At the r²SCAN + spin-orbit coupling level, CB electrons in AlAgTeS (space group Cc) shows a peak relaxation-time-normalized power factor at 300 K of 1.7 ×10¹⁰ W/(m K² s), a peak relaxation-time-normalized power factor at 600 K of 7.0 ×10¹⁰ W/(m K² s) and a peak relaxation-time-normalized power factor at 900 K of 20 ×10¹⁰ W/(m K² s).

According to r2SCAN, Cr3Se3S (space group Cm) has an average phonon frequency of the Cr atoms of 200 1/cm, an average phonon frequency of the Se atoms of 150 1/cm and an average phonon frequency of the S atoms of 251 1/cm.

At the r2SCAN level, Nb5Ge (space group Cmmm) shows an energy of the highest-frequency phonon mode of 31 meV.

At the r²SCAN and HSE06 level, SnCr2MgSe6 (space group R3) shows a C15 of -1.0 GPa.

At the r2SCAN level, ZrSc2Ag2S6 (space group P-31m) (at 300 K) shows a phonon frequency at 50% of cumulative κ_lat (grain size 100 nm) of 148 1/cm and a phonon frequency at 90% of cumulative κ_lat (grain size 100 nm) of 292 1/cm.

According to r²SCAN + spin-orbit coupling, p-type conduction in Ga5As2PS3 (space group Pmm2) has a peak relaxation-time-normalized power factor at 300 K of 9.7 ×10¹⁰ W/(m K² s), a peak relaxation-time-normalized power factor at 600 K of 22 ×10¹⁰ W/(m K² s) and a peak relaxation-time-normalized power factor at 900 K of 31 ×10¹⁰ W/(m K² s).

At the r²SCAN + spin-orbit coupling level, p-type conduction in SrSe2 (space group I4/mcm) (remark: The undoped crystal's own electrons and holes change the coefficient by 10 μV/K or more up to 10¹⁸ per cm³ at 900 K, and the second set's often at heavier doping and lower temperature too. Those values hang on the gap, and on giving electrons and holes the same relaxation time. r2SCAN usually makes a gap too narrow. HSE06 gives these bands a gap of 1.47 eV) shows a peak relaxation-time-normalized power factor at 300 K of 4.2 ×10¹⁰ W/(m K² s), a peak relaxation-time-normalized power factor at 600 K of 12 ×10¹⁰ W/(m K² s) and a peak relaxation-time-normalized power factor at 900 K of 24 ×10¹⁰ W/(m K² s).

According to r2SCAN, icosahedral boron arsenide (B6As) (at 600 K) has a lattice thermal conductivity (κl) along [100] of 50 W/m·K, a κL,b of 50 W/m·K and a κL,c of 41 W/m·K.